Q: What does ωB97X-D3(BJ) give for the gas-phase reaction HfCpCl3 + cyclo[OSiH2OSiH2OSiH2] → Hf(OSiH2OSiH2OSiH2(cyclo[CHCHCHCHCH]))Cl3 (second reactant: a molecular model of a siloxane ring of three Si; surface modeled: silica) (remark: another of the model's groups binds in the highest saddle, which may lie too low)?
A: The zero-point contribution to the activation enthalpy (from separated reactants, singlet path) is 2.4 kJ/mol.